Computed values

| crystal | theory | result |
|---|---|---|
| In0.5Ga0.5As/In0.1875Al0.0625Ga0.75As0.75Sb0.25 on InP(001) | HSE06+SOC | electron barrier from the first layer into the second 0.224 eV; hole barrier from the first layer into the second -0.234 eV; computed first layer's gap 0.652 eV; computed second layer's gap 0.641 eV |
| Gd3Si5 on Si(110) | DFT (r2SCAN) | interface energy 0.973 J/m² |